First-principles data

Formula & Method & Remark & Electron Schottky barrier [eV] & Hole Schottky barrier [eV] \\
\hline
W on InP (100) & r²SCAN with HSE06 band edges & this method failed a lab check: a barrier's change between two contacts on one III–V crystal; this method failed a lab check: a barrier's change between two nitrides or other such compounds on Si or Ge & 0.314 & 1.02 \\
PtGeSe (010) with a PdAs$_2$ (100) overlayer & r²SCAN+rVV10 with HSE06 band edges & this method failed a lab check: a barrier's change between two metals on one substrate & 0.549 & 0.348 \\
Ru on BeTe (110) & r²SCAN with HSE06 band edges & this method failed a lab check: a barrier's change between two contacts on one III–V crystal; this method failed a lab check: a barrier's change between two nitrides or other such compounds on Si or Ge & 1.43 & 0.979 \\
P4/nmm CuMnAs(100) on Pmn21 Ag3AsS4(010) & r²SCAN+rVV10 with HSE06 band edges & this method failed a lab check: a barrier's change between two metals on one substrate & 0.362 & 1.23 \\
monolayer MoSe2 on Al(100) & r²SCAN+rVV10 with HSE06 band edges & this method failed a lab check: a barrier's change between two contacts, against spectra & 0.689 & 1.12 \\
CaMoO$_4$ (101) with a TiB$_2$ (0001) overlayer & r²SCAN+rVV10 with HSE06 band edges & this method failed a lab check: a barrier's change between two metals on one substrate & 0.332 & 4.49 \\
P-3m1 Ta2C(0001) on P21/c La2SiO5(010) & r²SCAN+rVV10 with HSE06 band edges & this method failed a lab check: a barrier's change between two metals on one substrate & 2.03 & 4.22 \\
cubic HfO$_2$ (111) with a CoSn$_2$ (100) overlayer & r²SCAN+rVV10 with HSE06 band edges & this method failed a lab check: a barrier's change between two metals on one substrate & 1.86 & 3.57 \\
Ag$_2$SeO$_4$ (001) with a Ti$_2$AlN (0001) overlayer & r²SCAN+rVV10 with HSE06 band edges & this method failed a lab check: a barrier's change between two metals on one substrate & 0.0330 & 2.00 \\
Pm-3m LaMg(100) on Cm InGa3N4(010) [wurtzite (11-20)] & r²SCAN+rVV10 with HSE06 band edges & this method failed a lab check: a barrier's change between two metals on one substrate & 0.505 & 1.68 \\
YPO$_4$ (110) with a TiN (100) overlayer & r²SCAN+rVV10 with HSE06 band edges & this method failed a lab check: a barrier's change between two metals on one substrate & 2.21 & 5.66 \\
FeSi (100) with an IrO$_2$ (110) overlayer & r²SCAN+rVV10 with HSE06 band edges & this method failed a lab check: a barrier's change between two metals on one substrate & 0.795 & 0.660 \\
Fm-3m Pb(111) on Fm-3m GeTe(100) & r²SCAN+rVV10 with HSE06 band edges & this method failed a lab check: a barrier's change between two metals on one substrate & 0.112 & 0.170 \\
Zn on ZnS (110) & r²SCAN with HSE06 band edges & this method failed a lab check: a barrier's change between two contacts on one III–V crystal; this method failed a lab check: a barrier's change between two nitrides or other such compounds on Si or Ge & 1.30 & 2.05 \\
SrCO$_3$ (100) with a WC (11$\bar{2}$0) overlayer & r²SCAN+rVV10 with HSE06 band edges & this method failed a lab check: a barrier's change between two metals on one substrate & 2.23 & 4.17 \\
P63/mmc Sr(0001) on C2/c Nb2O5(100) & r²SCAN+rVV10 with HSE06 band edges & this method failed a lab check: a barrier's change between two metals on one substrate & 0.233 & 3.87 \\